Computed values

Task: estimate the PBEsol result for VFe (Pm3̄m) (remark: without LO-TO splitting).
Answer: ω_max(Γ) 212 1/cm

Q: What does PBEsol give for alpha-germanium monotelluride (R3m) (uniaxial strain ∥ [112̄0]: +1%) (remark: without LO-TO splitting)?
A: The ω_max(Γ) is 117 1/cm.
As measured, unstrained GeTe (rhombohedral, R3m) has a highest zone-centre phonon of 122 cm⁻¹ (A1 mode, Raman).

Task: estimate the MACE-MPA-0 (machine-learned potential) result for ScAlO₃ (scandium aluminate) (R3c) (at a pressure of 4 GPa) (remark: without LO-TO splitting).
Answer: ω_max(Γ) 717 1/cm

Task: estimate the PBEsol result for In2BAlN4 (Pm) (remark: without LO-TO splitting).
Answer: ω_max(Γ) 984 1/cm

Task: estimate the AM05 result for Ag₂SnBr₄Cl₂ (I4/mmm) (remark: without LO-TO splitting).
Answer: ω_max(Γ) 323 1/cm

Task: estimate the PBEsol result for Ge₃Si (P6̄m2) (ε = +3% along [0001], all other strain components zero) (remark: without LO-TO splitting).
Answer: ω_max(Γ) 382 1/cm

Q: What does LDA give for Cd₂SeTe (P3m1) (at a pressure of 4 GPa) (remark: without LO-TO splitting)?
A: The ω_max(Γ) is 205 1/cm.

Q: What does PBE give for TiC (titanium monocarbide) (Fm3̄m) (using the HfC cell parameters) (remark: without LO-TO splitting)?
A: The ω_max(Γ) is 299 1/cm.

Task: estimate the r2SCAN result for ScAl₃C₃ (P6̄m2) (remark: without LO-TO splitting).
Answer: ω_max(Γ) 727 1/cm

Task: estimate the PBEsol result for Na₂SnPbI₆ (P4/mmm) (at a pressure of 3 GPa) (remark: without LO-TO splitting).
Answer: ω_max(Γ) 155 1/cm

Task: estimate the SevenNet-l3i5 (machine-learned potential) result for In₂PSb (P3m1) (ε = +1.5% along [0001], all other strain components zero) (remark: without LO-TO splitting).
Answer: ω_max(Γ) 296 1/cm

Q: What does SevenNet-0 (machine-learned potential) give for In2Pd3Ge (R-3m) (remark: without LO-TO splitting)?
A: The ω_max(Γ) is 224 1/cm.